Simulation summary

[transition-state theory on r2SCAN+rVV10] bare W(110), reaction Hf(MeCp)2Me(OMe) → C14H19HfO* + H* (by C-H scission; Hf(MeCp)2Me(OMe) = methoxo(methyl)bis(methylcyclopentadienyl)hafnium) at a full inhibitor layer of butanal (bound by butanal → C4H7O* + ½ H2; 4.0 per nm²), 1.48 nm² cell, gas at 10 Pa (remark: not checked against measurements; with estimated vibrations): Arrhenius activation energy of the reaction from the adsorbed state at 250 °C = 1.70 eV, log10 A (s⁻¹), reaction from the adsorbed state, 250 °C = 10.7, log10 of the surface reaction rate constant relative to the adsorbed state, k in s⁻¹, T = 250 °C = -5.7, log10 of the probability of reaction per gas-surface collision at 250 °C = -18.1
[transition-state theory on ωB97M-V//r2SCAN+rVV10] β-Si3N4(0001) with 6.0 × 10¹⁴ cm⁻² OH and 6.0 × 10¹⁴ cm⁻² NH, reaction OH* + BuSH → SBu* + H2O (BuSH = butanethiol), 1.50 nm² periodic slab, gas held at 10 Pa (remark: r2SCAN+rVV10 missed its lab check on sticking probabilities; the slab has a lower form): Arrhenius activation energy of the reaction from the adsorbed state at 250 °C = 2.58 eV, log10 of the surface reaction rate constant relative to the adsorbed state, k in s⁻¹, T = 250 °C = -13.8, log10 kr (reverse reaction, kr in s⁻¹) at 250 °C = -3.7, log10 of the probability of reaction per gas-surface collision at 250 °C = -25.7
[transition-state theory on rev-vdW-DF2//r2SCAN+rVV10] clean Ru(0001), reaction HfCl4 → HfCl3* + Cl* at a full inhibitor layer of 2,2,6,6-tetramethyl-3,5-heptanedione (enol) (bound by Hthd → C11H19O2* + ½ H2; 1.9 per nm²), less one molecule per cell,, 1.57 nm² periodic slab, gas held at 10 Pa (remark: not checked against measurements; with estimated vibrations): Arrhenius activation energy of the reaction from the adsorbed state at 250 °C = 0.19 eV, log10 of the surface reaction rate constant relative to the adsorbed state, k in s⁻¹, T = 250 °C = 11.3, log10 kr (reverse reaction, kr in s⁻¹) at 250 °C = 11.4, log10(forward TOF / s⁻¹) at 250 °C, without the back reaction = 4.1
[transition-state theory on r2SCAN+rVV10] a-Al2O3 slab with 7.2 surface OH per nm², reaction O-H* + WF6 → O-WF5* + HF, 1.11 nm² periodic slab, gas held at 10 Pa (remark: this method missed its lab check on sticking probabilities; a higher saddle may lie on the way; includes a surface proton's move; one patch of a glass that a learned potential made; other bonds change too; the slab has a lower form): Arrhenius activation energy of the reaction from the adsorbed state at 250 °C = 1.20 eV, log10 A (s⁻¹), reaction from the adsorbed state, 250 °C = 13.9, log10 of the surface reaction rate constant relative to the adsorbed state, k in s⁻¹, T = 250 °C = 2.4